Calculated properties

Task: estimate the DFT (r2SCAN) result for Co9AgCu2 [P-1].
Answer: DOS near E_F (about ±0.4 eV) 0.822 states/eV per atom, near-E_F spin polarization -69.06 % and maximum local spin moment 1.937 Bohr magnetons